Computed values

According to r2SCAN+U, Sr2CrPuO6 (P-1) has a Cr–O nearest-neighbor distance of 1.99 Å, a Pu–O nearest-neighbor distance of 2.11 Å and a Sr–O nearest-neighbor distance of 2.54 Å.
At the r2SCAN+rVV10 level, Y6Pt2Te3S (C2/m) shows an Y–Pt nearest-neighbor distance of 2.80 Å, an Y–S nearest-neighbor distance of 2.87 Å and an Y–Te nearest-neighbor distance of 3.10 Å.
According to r2SCAN+rVV10, La3BiTe3 (R-3) has a La–Te nearest-neighbor distance of 3.20 Å and a La–Bi nearest-neighbor distance of 3.32 Å.
According to DFT (r2SCAN), Ni4PdCu4 (I4/mmm) has a closest Ni–Ni contact distance of 2.37 Å, a closest Cu–Cu contact distance of 2.46 Å and a Pd–Cu nearest-neighbor distance of 2.57 Å.
According to r2SCAN+U+rVV10, Cu2CrCl6 (P-1) has a Cr–Cl nearest-neighbor distance of 2.34 Å and a Cu–Cl nearest-neighbor distance of 2.37 Å.
According to DFT (r2SCAN), HfPdCuAl (P-6m2) has a Cu–Al nearest-neighbor distance of 2.51 Å, a Pd–Al nearest-neighbor distance of 2.58 Å and a Hf–Pd nearest-neighbor distance of 2.73 Å.
According to DFT (r2SCAN), PtSc6Se3S2 (C2/m) has a Sc–S nearest-neighbor distance of 2.60 Å, a Pt–Sc nearest-neighbor distance of 2.62 Å and a Sc–Se nearest-neighbor distance of 2.72 Å.
At the r2SCAN+rVV10 level, C17H15N3 (P-1) shows a C–H nearest-neighbor distance of 1.08 Å, a C–N nearest-neighbor distance of 1.16 Å and a closest C–C contact distance of 1.38 Å.